Relaxed structures from a DFT study of N substituting for O at the (-111) twin boundary in monoclinic HfO2

They can include metastable forms and reference structures, such as a clean host or a free molecule. Learned potentials proposed many of the starting structures, and made any amorphous part.

A periodic cell (Hf120NO239, charge -1), relaxed in r2SCAN:
360
Lattice="10.2331 -6.5272 0 9.9524 6.5272 0 3.0351 1.2752 31.4417" pbc="T T T"
O 1.605 0.705 0.036
O 8.333 0.706 0.036
O 15.062 0.706 0.036
O 9.973 -2.733 0.263
O 6.47 3.795 0.263
O 13.198 3.794 0.263
Hf 9.902 -4.944 0.521
O 6.225 -0.577 0.47
O 12.955 -0.577 0.471
Hf 6.399 1.584 0.52
Hf 13.127 1.584 0.521
O 9.45 5.95 0.472
Hf 8.233 -1.384 0.733
Hf 14.962 -1.383 0.734
Hf 11.457 5.143 0.734
Hf 5.021 -2.074 1.138
Hf 11.75 -2.075 1.136
Hf 8.245 4.453 1.139
O 6.942 -2.944 1.225
O 13.671 -2.944 1.226
Hf 3.221 1.54 1.247
Hf 9.95 1.541 1.248
Hf 16.678 1.541 1.248
O 10.166 3.583 1.226
O 3.435 -0.619 1.579
O 10.165 -0.619 1.578
O 16.893 -0.619 1.58
O 11.471 -4.094 1.826
O 7.966 2.434 1.828
O 14.695 2.434 1.828
O 8.688 -4.901 2.144
O 5.184 1.625 2.144
O 11.913 1.627 2.144
O 7.961 -0.941 2.789
O 14.69 -0.94 2.79
O 11.184 5.585 2.792
O 5.182 -1.772 3.174
O 11.911 -1.773 3.173
O 8.407 4.756 3.175
O 2.988 1.33 3.415
O 9.716 1.33 3.415
O 16.445 1.33 3.416
Hf 3.167 -0.858 3.708
Hf 9.897 -0.858 3.706
Hf 16.626 -0.858 3.709
O 9.74 -2.898 3.826
O 6.236 3.629 3.826
O 12.965 3.63 3.828
Hf 11.689 -3.815 3.979
Hf 8.185 2.713 3.982
Hf 14.913 2.713 3.983
Hf 8.446 -4.458 4.153
Hf 4.943 2.069 4.151
Hf 11.67 2.07 4.152
O 10.393 -5.345 4.31
O 6.89 1.182 4.313
O 13.618 1.183 4.313
Hf 6.703 -0.851 4.406
Hf 13.432 -0.85 4.405
Hf 9.926 5.677 4.409
O 6.934 -3.041 4.713
O 13.665 -3.041 4.71
O 10.159 3.486 4.713
O 4.712 0.043 4.908
O 11.442 0.042 4.904
O 18.169 0.042 4.909
O 8.626 -0.744 5.292
O 15.355 -0.744 5.296
O 11.85 5.787 5.296
O 11.485 -3.367 5.963
O 7.979 3.164 5.967
O 14.709 3.163 5.968
O 8.682 -4.186 6.333
O 5.179 2.341 6.332
O 11.908 2.343 6.333
O 6.457 -1.077 6.55
O 13.186 -1.077 6.549
O 9.68 5.45 6.552
Hf 6.692 -3.271 6.871
Hf 13.426 -3.271 6.862
Hf 9.917 3.256 6.869
O 3.004 1.221 6.98
O 9.73 1.22 6.968
O 16.458 1.22 6.973
Hf 4.95 0.331 7.117
Hf 11.678 0.332 7.116
Hf 18.402 0.331 7.123
Hf 1.704 -0.333 7.311
Hf 8.431 -0.332 7.306
Hf 15.16 -0.334 7.31
O 3.652 -1.224 7.422
O 10.38 -1.225 7.419
O 17.109 -1.226 7.426
Hf 10.188 -3.259 7.552
Hf 6.687 3.265 7.559
Hf 13.415 3.268 7.558
O 10.428 -5.452 7.854
O 6.925 1.076 7.854
O 13.658 1.077 7.855
O 14.936 -2.351 8.066
O 8.207 -2.349 8.065
O 11.43 4.179 8.067
O 12.13 -3.159 8.432
O 8.625 3.358 8.443
O 15.354 3.362 8.447
O 4.76 0.74 9.114
O 11.481 0.753 9.1
O 18.201 0.753 9.114
O 8.672 -0.05 9.481
O 1.945 -0.05 9.49
O 15.402 -0.048 9.49
O 9.954 -3.49 9.689
O 6.449 3.041 9.699
O 13.171 3.042 9.692
Hf 6.68 0.838 10.019
Hf 20.126 0.845 10.008
Hf 13.419 0.86 10.018
O 6.496 -1.193 10.093
O 13.227 -1.182 10.086
O 9.712 5.34 10.071
Hf 8.44 -2.07 10.27
Hf 15.169 -2.072 10.273
Hf 11.659 4.457 10.27
Hf 11.929 -2.711 10.431
Hf 8.417 3.813 10.455
Hf 15.146 3.797 10.464
O 13.88 -3.636 10.571
O 10.367 2.897 10.583
O 17.109 2.898 10.586
Hf 3.493 0.851 10.718
Hf 10.208 0.854 10.7
Hf 16.914 0.866 10.728
O 10.402 -1.331 10.975
O 17.118 -1.321 10.991
O 13.616 5.194 10.988
O 11.713 -4.765 11.215
O 8.199 1.754 11.229
O 14.926 1.776 11.234
O 5.434 0.923 11.629
O 12.135 0.942 11.588
O 18.875 0.931 11.614
O 8.213 -1.588 12.251
O 14.934 -1.642 12.262
O 11.403 4.932 12.252
O 12.155 -2.433 12.561
O 8.637 4.122 12.571
O 15.366 4.102 12.595
O 3.228 0.62 12.825
O 9.965 0.611 12.823
O 16.665 0.628 12.843
O 13.139 2.956 13.144
O 9.967 -3.592 13.151
Hf 10.163 -1.553 13.166
Hf 16.897 -1.528 13.165
O 6.443 2.954 13.167
Hf 13.377 4.996 13.165
Hf 11.887 -4.472 13.253
Hf 8.347 2.022 13.295
Hf 15.084 2.111 13.4
Hf 11.878 1.381 13.644
Hf 5.239 1.379 13.728
Hf 18.612 1.405 13.659
O 13.833 0.539 13.831
Hf 13.705 -1.578 13.878
Hf 6.991 -1.512 13.885
Hf 10.189 4.948 13.879
O 20.632 0.588 13.957
O 16.964 2.757 14.101
O 13.601 -3.782 14.181
N 7.199 0.587 14.174
O 10.109 2.745 14.156
O 4.985 -0.762 14.43
O 11.759 -0.718 14.374
O 18.511 -0.68 14.373
O 15.616 -1.3 14.732
O 12.104 5.208 14.724
O 8.916 -1.446 14.755
O 12.021 2.221 15.51
O 18.778 2.21 15.544
O 14.809 2.757 15.466
O 5.277 2.294 15.566
O 11.545 -3.227 15.819
O 8.05 3.346 15.811
O 6.821 -1.921 16.085
O 13.653 -1.894 16.078
O 10.165 4.607 16.082
O 3.483 0.427 16.203
O 10.211 0.373 16.179
O 16.96 0.367 16.207
Hf 16.833 2.42 16.303
Hf 10.074 2.454 16.339
Hf 13.557 -4.028 16.369
Hf 11.673 -1.116 16.513
Hf 18.439 -1.109 16.531
Hf 4.996 -0.94 16.579
Hf 8.369 -0.5 16.651
Hf 15.127 -0.511 16.737
Hf 11.626 5.999 16.712
O 13.136 0.338 16.945
O 19.891 0.333 16.943
Hf 10.117 -4.117 17.036
Hf 13.363 2.372 16.967
Hf 6.615 2.467 17.019
O 6.352 0.401 17.104
O 13.137 4.573 17.245
O 9.808 -1.91 17.316
O 16.56 -1.913 17.342
O 8.52 1.522 17.524
O 12.029 -5.005 17.57
O 15.282 1.538 17.598
O 11.322 2.542 17.929
O 14.793 -3.924 17.974
O 18.038 2.538 17.954
O 12.031 -1.687 18.496
O 15.267 4.812 18.503
O 8.534 4.857 18.511
O 8.099 -0.824 18.863
O 14.831 -0.821 18.886
O 11.359 5.664 18.85
O 10.309 -3.909 19.191
O 6.807 2.627 19.182
O 13.526 2.611 19.162
Hf 10.067 -1.716 19.434
Hf 13.318 4.774 19.424
Hf 16.806 -1.716 19.463
O 3.572 0.314 19.475
O 10.285 0.325 19.495
O 17.017 0.323 19.528
Hf 11.831 -5.335 19.682
Hf 8.311 1.194 19.667
Hf 15.044 1.21 19.694
Hf 4.827 1.882 19.873
Hf 11.557 1.881 19.865
Hf 18.284 1.884 19.88
O 13.095 -3.788 20.11
Hf 6.592 -1.741 20.096
Hf 13.306 -1.745 20.096
O 9.599 2.744 20.071
O 16.329 2.748 20.119
Hf 9.817 4.778 20.097
O 6.348 0.442 20.421
O 13.076 0.444 20.425
O 19.818 0.433 20.413
O 8.567 -2.621 20.657
O 15.293 -2.626 20.665
O 11.796 3.893 20.656
O 11.371 -1.789 21.014
O 18.113 -1.803 21.024
O 14.593 4.733 21.012
O 8.535 0.719 21.669
O 15.262 0.707 21.689
O 21.999 0.699 21.676
O 4.606 1.57 22.055
O 11.332 1.571 22.054
O 18.069 1.568 22.061
O 6.823 -1.53 22.269
O 13.549 -1.532 22.269
O 10.054 4.992 22.268
Hf 6.589 0.658 22.563
Hf 13.316 0.655 22.568
Hf 20.05 0.652 22.564
O 10.291 -3.832 22.65
O 6.783 2.698 22.66
O 13.515 2.697 22.652
Hf 8.332 -2.939 22.83
Hf 15.058 -2.937 22.832
Hf 11.559 3.587 22.83
Hf 11.584 -2.285 22.991
Hf 8.082 4.24 23.002
Hf 14.81 4.242 22.993
O 9.628 -1.395 23.186
O 16.359 -1.396 23.193
O 12.856 5.13 23.193
Hf 3.097 0.646 23.262
Hf 9.822 0.648 23.256
Hf 16.552 0.647 23.264
O 13.094 -3.692 23.571
O 9.59 2.835 23.572
O 16.319 2.836 23.571
O 5.082 -0.269 23.784
O 11.807 -0.27 23.785
O 18.542 -0.272 23.786
O 7.878 0.591 24.155
O 14.605 0.594 24.164
O 21.336 0.592 24.158
O 15.268 -3.42 24.827
O 11.765 3.104 24.825
O 18.494 3.107 24.824
O 11.351 -2.597 25.184
O 7.848 3.929 25.188
O 14.577 3.93 25.184
O 3.336 0.865 25.418
O 10.063 0.865 25.415
O 16.794 0.865 25.419
Hf 13.33 -3.479 25.732
O 6.818 -1.442 25.749
Hf 9.827 3.046 25.733
Hf 16.555 3.048 25.732
O 13.546 -1.442 25.75
O 10.043 5.085 25.75
Hf 11.584 -0.576 25.948
Hf 14.809 5.95 25.949
Hf 18.315 -0.576 25.951
Hf 8.095 0.107 26.14
Hf 14.823 0.106 26.143
Hf 11.32 6.633 26.141
O 6.126 0.983 26.332
O 12.853 0.983 26.336
O 19.583 0.983 26.333
Hf 9.835 -3.495 26.389
Hf 6.33 3.031 26.39
Hf 13.06 3.031 26.389
O 9.612 -1.307 26.663
O 16.341 -1.308 26.665
O 12.837 5.219 26.664
O 11.81 -4.392 26.967
O 8.306 2.134 26.967
O 15.034 2.135 26.967
O 14.604 -3.541 27.346
O 11.101 2.986 27.346
O 17.829 2.986 27.345
O 11.835 -1.246 27.889
O 18.564 -1.245 27.89
O 15.059 5.282 27.889
O 7.886 -0.213 28.284
O 14.614 -0.213 28.286
O 11.11 6.314 28.284
O 10.079 -3.287 28.524
O 6.574 3.24 28.525
O 13.303 3.24 28.524
Hf 9.8 -1.103 28.824
Hf 16.529 -1.103 28.826
Hf 13.024 5.424 28.824
O 3.276 0.964 28.915
O 10.005 0.964 28.914
O 16.733 0.964 28.914
Hf 8.015 1.826 29.107
Hf 14.743 1.826 29.108
Hf 21.471 1.826 29.106
Hf 4.713 2.418 29.319
Hf 11.442 2.418 29.319
Hf 18.171 2.418 29.319
Hf 13.064 -1.148 29.485
Hf 9.561 5.379 29.486
Hf 16.289 5.379 29.485
O 6.184 0.925 29.635
O 12.912 0.926 29.636
O 19.641 0.926 29.635
O 12.991 -3.306 29.771
O 9.487 3.221 29.771
O 16.215 3.221 29.771
O 8.363 -1.955 30.08
O 15.091 -1.954 30.083
O 11.587 4.572 30.08
O 11.118 -0.946 30.311
O 17.847 -0.946 30.312
O 14.342 5.581 30.312
O 7.525 2.604 31.119
O 14.254 2.604 31.119
O 20.982 2.604 31.119

A periodic cell (Hf120NO239, charge -1), relaxed in r2SCAN:
360
Lattice="10.2331 -6.5272 0 9.9524 6.5272 0 3.0351 1.2752 31.4417" pbc="T T T"
O 1.631 0.695 0.078
O 8.36 0.695 0.078
O 15.088 0.695 0.078
O 9.998 -2.743 0.306
O 6.494 3.784 0.306
O 13.221 3.783 0.306
O 6.252 -0.588 0.507
O 12.98 -0.588 0.507
O 9.475 5.939 0.507
Hf 9.93 -4.954 0.563
Hf 6.426 1.573 0.564
Hf 13.153 1.573 0.564
Hf 8.261 -1.394 0.777
Hf 14.989 -1.394 0.777
Hf 11.484 5.134 0.776
Hf 5.049 -2.086 1.174
Hf 11.776 -2.084 1.176
Hf 8.272 4.443 1.178
O 6.971 -2.954 1.27
O 13.699 -2.954 1.27
Hf 3.248 1.531 1.289
Hf 9.975 1.532 1.29
Hf 16.704 1.531 1.289
O 10.194 3.574 1.27
O 3.463 -0.629 1.617
O 10.192 -0.628 1.617
O 16.92 -0.628 1.617
O 11.499 -4.103 1.865
O 7.994 2.424 1.867
O 14.722 2.423 1.866
O 8.716 -4.916 2.184
O 5.212 1.612 2.184
O 11.939 1.614 2.185
O 7.989 -0.945 2.829
O 14.716 -0.945 2.828
O 11.211 5.582 2.828
O 5.211 -1.781 3.21
O 11.939 -1.778 3.212
O 8.434 4.748 3.213
O 3.015 1.321 3.455
O 9.743 1.322 3.455
O 16.472 1.322 3.454
Hf 3.197 -0.866 3.745
Hf 9.926 -0.865 3.747
Hf 16.652 -0.865 3.747
O 9.766 -2.905 3.854
O 6.263 3.621 3.861
O 12.991 3.622 3.861
Hf 11.717 -3.821 4.018
Hf 8.211 2.707 4.023
Hf 14.94 2.705 4.02
Hf 8.474 -4.464 4.189
Hf 4.97 2.06 4.191
Hf 11.696 2.063 4.191
O 10.422 -5.351 4.353
Hf 6.731 -0.859 4.443
Hf 13.458 -0.855 4.445
O 6.919 1.173 4.352
O 13.644 1.176 4.352
Hf 9.954 5.671 4.445
O 6.962 -3.048 4.748
O 13.693 -3.048 4.747
O 10.185 3.48 4.748
O 4.741 0.03 4.942
O 11.467 0.037 4.946
O 18.198 0.036 4.945
O 8.656 -0.756 5.334
O 15.382 -0.749 5.33
O 11.878 5.774 5.332
O 11.507 -3.357 5.993
O 8.005 3.163 6.004
O 14.736 3.16 6.003
O 8.71 -4.186 6.366
O 5.211 2.323 6.362
O 11.934 2.339 6.369
O 6.486 -1.082 6.587
O 13.208 -1.079 6.583
O 9.71 5.445 6.587
Hf 6.724 -3.278 6.901
Hf 13.455 -3.276 6.898
Hf 9.943 3.253 6.904
O 3.032 1.213 7.003
O 9.758 1.216 7.005
O 16.488 1.217 7.005
Hf 4.978 0.323 7.15
Hf 11.706 0.328 7.156
Hf 18.433 0.328 7.153
Hf 1.733 -0.336 7.344
Hf 8.46 -0.334 7.345
Hf 15.185 -0.342 7.348
O 3.68 -1.231 7.46
O 10.409 -1.225 7.473
O 17.144 -1.225 7.467
Hf 10.218 -3.262 7.585
Hf 6.704 3.268 7.598
Hf 13.44 3.261 7.593
O 10.459 -5.454 7.885
O 6.954 1.073 7.891
O 13.68 1.074 7.889
O 8.233 -2.351 8.105
O 14.97 -2.355 8.056
O 11.46 4.173 8.106
O 12.149 -3.187 8.46
O 8.655 3.356 8.476
O 15.384 3.361 8.476
O 4.785 0.735 9.144
O 11.508 0.767 9.147
O 18.242 0.765 9.143
O 1.978 -0.046 9.522
O 8.7 -0.043 9.527
O 15.427 -0.035 9.517
O 9.984 -3.482 9.729
O 6.48 3.036 9.737
O 13.209 3.037 9.732
O 13.222 -1.187 10.042
Hf 20.162 0.848 10.045
Hf 6.707 0.857 10.046
O 6.522 -1.182 10.126
Hf 13.439 0.835 10.052
O 9.756 5.342 10.107
Hf 8.465 -2.071 10.305
Hf 15.189 -2.05 10.346
Hf 11.694 4.455 10.305
Hf 11.957 -2.712 10.46
Hf 8.45 3.82 10.476
Hf 15.181 3.814 10.474
O 13.882 -3.643 10.575
O 10.41 2.896 10.629
O 17.129 2.897 10.619
Hf 16.967 0.844 10.747
Hf 3.509 0.863 10.739
Hf 10.242 0.857 10.746
O 10.417 -1.325 11.025
O 17.208 -1.302 10.981
O 13.646 5.195 11.028
O 11.727 -4.769 11.266
O 8.234 1.763 11.269
O 14.959 1.77 11.268
O 5.448 0.949 11.652
O 12.186 0.921 11.662
O 18.917 0.943 11.651
O 8.222 -1.617 12.3
N 14.948 -1.585 12.284
O 11.444 4.921 12.297
O 12.146 -2.445 12.605
O 8.672 4.089 12.608
O 15.397 4.097 12.616
O 3.248 0.626 12.861
O 9.977 0.624 12.866
O 16.725 0.65 12.871
O 9.961 -3.581 13.224
Hf 10.193 -1.539 13.198
Hf 16.838 -1.548 13.177
O 6.487 2.923 13.24
O 13.191 2.95 13.206
Hf 13.407 4.992 13.2
Hf 11.888 -4.448 13.303
Hf 8.391 2.076 13.309
Hf 15.118 2.07 13.306
Hf 5.175 1.392 13.717
Hf 11.907 1.389 13.725
Hf 18.632 1.379 13.719
Hf 7.01 -1.579 13.927
Hf 13.766 -1.569 13.887
Hf 10.217 4.949 13.921
O 7.185 0.573 13.986
O 13.915 0.62 14.045
O 20.644 0.583 13.982
O 13.653 -3.797 14.198
O 10.158 2.738 14.19
O 16.876 2.742 14.201
O 5.072 -0.7 14.41
O 11.796 -0.693 14.4
O 18.542 -0.695 14.42
O 8.92 -1.328 14.77
O 15.649 -1.329 14.81
O 12.139 5.203 14.767
O 5.322 2.231 15.579
O 12.048 2.247 15.581
O 18.775 2.234 15.579
O 11.575 -3.28 15.812
O 8.081 3.241 15.823
O 14.803 3.261 15.83
O 6.955 -1.93 16.121
O 10.177 4.594 16.117
O 13.685 -1.953 16.177
O 10.255 0.368 16.245
O 3.526 0.358 16.252
O 16.983 0.369 16.257
Hf 13.604 -4.083 16.396
Hf 10.099 2.44 16.401
Hf 16.826 2.439 16.401
Hf 4.995 -1.128 16.566
Hf 11.733 -1.136 16.555
Hf 18.448 -1.126 16.551
Hf 8.428 -0.538 16.769
Hf 15.144 -0.543 16.772
Hf 11.648 5.988 16.768
O 6.438 0.323 16.978
O 13.156 0.327 16.98
O 19.892 0.324 16.979
Hf 10.141 -4.136 17.058
Hf 6.639 2.39 17.063
Hf 13.366 2.393 17.063
O 9.867 -1.946 17.364
O 16.593 -1.95 17.371
O 13.084 4.579 17.37
O 12.059 -5.025 17.604
O 8.556 1.499 17.612
O 15.279 1.503 17.609
O 4.609 2.521 18.002
O 11.329 2.538 18.005
O 18.059 2.541 18.002
O 8.562 4.834 18.546
O 15.288 4.835 18.548
O 12.059 -1.689 18.551
O 8.134 -0.848 18.925
O 14.861 -0.845 18.931
O 11.357 5.683 18.925
O 10.331 -3.927 19.225
O 6.83 2.6 19.23
O 13.554 2.6 19.228
Hf 10.107 -1.739 19.49
Hf 16.835 -1.739 19.491
Hf 13.328 4.788 19.493
O 3.583 0.306 19.564
O 10.312 0.308 19.563
O 17.042 0.309 19.559
Hf 11.847 -5.342 19.734
Hf 8.343 1.184 19.738
Hf 15.07 1.185 19.737
Hf 4.853 1.868 19.928
Hf 11.579 1.868 19.931
Hf 18.309 1.869 19.928
O 13.126 -3.794 20.14
Hf 6.611 -1.757 20.148
Hf 13.337 -1.757 20.147
O 9.62 2.732 20.147
O 16.349 2.733 20.143
Hf 9.832 4.771 20.144
O 6.375 0.426 20.473
O 13.102 0.428 20.474
O 19.831 0.428 20.472
O 8.593 -2.642 20.709
O 15.321 -2.643 20.708
O 11.816 3.887 20.708
O 11.4 -1.814 21.067
O 18.13 -1.811 21.065
O 14.626 4.713 21.066
O 8.559 0.699 21.732
O 15.288 0.702 21.731
O 11.783 7.23 21.73
O 4.63 1.559 22.109
O 11.358 1.56 22.109
O 18.087 1.559 22.107
O 6.85 -1.543 22.319
O 13.578 -1.543 22.318
O 10.073 4.985 22.319
Hf 6.613 0.644 22.618
Hf 13.342 0.644 22.617
Hf 20.07 0.644 22.616
O 10.313 -3.841 22.706
O 6.809 2.686 22.704
O 13.537 2.686 22.705
Hf 8.357 -2.949 22.881
Hf 15.085 -2.949 22.88
Hf 11.58 3.579 22.881
Hf 11.61 -2.297 23.046
Hf 8.106 4.23 23.045
Hf 14.834 4.23 23.046
O 9.654 -1.406 23.239
O 16.383 -1.406 23.237
O 12.878 5.122 23.237
Hf 3.119 0.637 23.312
Hf 9.848 0.636 23.313
Hf 16.577 0.636 23.312
O 13.118 -3.702 23.62
O 9.614 2.825 23.62
O 16.343 2.825 23.62
O 5.106 -0.282 23.834
O 11.834 -0.281 23.834
O 18.562 -0.281 23.834
O 7.902 0.583 24.21
O 14.631 0.582 24.209
O 21.359 0.582 24.209
O 15.294 -3.433 24.873
O 11.789 3.095 24.873
O 18.517 3.094 24.874
O 11.376 -2.608 25.234
O 7.872 3.919 25.233
O 14.6 3.919 25.233
O 3.361 0.855 25.466
O 10.089 0.855 25.466
O 16.818 0.854 25.466
Hf 13.356 -3.49 25.781
O 6.843 -1.452 25.796
O 13.571 -1.452 25.796
Hf 9.851 3.038 25.782
Hf 16.579 3.037 25.782
O 10.067 5.075 25.796
Hf 11.61 -0.587 25.999
Hf 18.339 -0.587 25.998
Hf 14.834 5.94 25.998
Hf 8.12 0.095 26.192
Hf 14.849 0.095 26.191
Hf 11.344 6.623 26.191
Hf 9.86 -3.506 26.437
O 6.15 0.972 26.383
O 12.878 0.972 26.383
O 19.607 0.972 26.383
Hf 6.356 3.021 26.437
Hf 13.084 3.02 26.437
O 9.637 -1.319 26.711
O 16.365 -1.319 26.711
O 12.861 5.208 26.711
O 11.835 -4.403 27.014
O 8.33 2.124 27.014
O 15.059 2.124 27.014
O 14.63 -3.55 27.392
O 11.125 2.977 27.392
O 17.853 2.978 27.393
O 11.861 -1.259 27.935
O 18.589 -1.26 27.934
O 15.085 5.268 27.934
O 7.911 -0.226 28.332
O 14.64 -0.225 28.332
O 11.135 6.302 28.331
O 10.103 -3.299 28.571
O 6.599 3.228 28.571
O 13.328 3.228 28.571
Hf 9.825 -1.115 28.872
Hf 16.554 -1.115 28.871
Hf 13.049 5.412 28.871
O 3.303 0.952 28.956
O 10.031 0.952 28.956
O 16.76 0.952 28.956
Hf 8.04 1.815 29.154
Hf 14.769 1.815 29.154
Hf 21.497 1.815 29.154
Hf 4.739 2.405 29.365
Hf 11.468 2.406 29.365
Hf 18.196 2.405 29.365
Hf 13.09 -1.16 29.531
Hf 9.585 5.367 29.531
Hf 16.313 5.367 29.531
O 6.209 0.913 29.68
O 12.938 0.913 29.68
O 19.666 0.913 29.68
O 13.019 -3.318 29.814
O 9.514 3.209 29.814
O 16.242 3.209 29.814
O 8.389 -1.962 30.133
O 15.117 -1.964 30.131
O 11.613 4.562 30.129
O 11.144 -0.957 30.355
O 17.873 -0.958 30.355
O 14.368 5.569 30.355
O 7.551 2.595 31.16
O 14.279 2.596 31.16
O 21.008 2.595 31.16
